Computed values

When the Ir-Co-Ni compound Ir2Co5Ni in C2/m (-1.6% uniaxial strain along [100]) is calculated with PBEsol, the net magnetization is 1.1 Bohr magnetons per atom.